| Compound | Case | Theory | Remark | Lower bound on log10 of the oxidized Cu:SiO2 uptake-rate ratio at 250 °C | Upper bound of the log10 uptake-rate ratio of oxidised Cu to SiO2 at 250 °C |
|---|---|---|---|---|---|
| (100)-oriented Cu2O carrying 5.6 OH/nm² in bridge sites (simulating copper's native oxide) relative to an amorphous SiO2 substrate carrying 4.1 OH/nm² | initial uptake of MoCl5 after the inhibitor aniline (100 Pa; a layer with a one-molecule gap in each cell wherever it stays), precursor gas at 10 Pa | transition-state theory on rev-vdW-DF2//r2SCAN+rVV10 (no better than guessing on published processes) | this method missed its lab check on sticking probabilities; first steps on ideal surfaces, not a film's selectivity; one patch of a glass that a learned potential made; the limits are for a further step that takes 1 s or no time; the slab has a lower form; this approach missed its lab check on selectivity; uptake on SiO2 may be too low; uptake on oxidised Cu is rough | -0.8 | 2.0 |